Simulation summary

We ran rSCAN on Rb2Li2Zn2TeS3 in C2 (remark: doubtful: it includes the strain energy of another functional's geometry) and found that its excess enthalpy over a mechanical mixture of I-4m2 RbLiZnTe2 and I-4m2 RbLiZnS2 is 25.33 meV atom⁻¹.